Simulation summary

formula, space group, system, method, remark, ¹⁷⁷Hf isotropic hyperfine parameter a_iso [MHz], ¹⁷⁷Hf anisotropic hyperfine parameter b (A∥ = a + 2b) [MHz]
monoclinic HfO2, "P21/c, no. 14", "barium–vacancy defect pair (Ba_Hf–Vac_O), charge -3, spin 1/2, on the O site with 3 Hf at a mean 2.08 Å, about C1 symmetry, nucleus: Hf with 7 O at 2.11 to 2.24 Å, 3.23 Å from the atom with the most spin", PBEsol on HSE06 geometries, "hardly checked against measurements for such a metal; the orbital term is left out, and may be large; the isotropic part lacks core polarization", -5.82, 3.51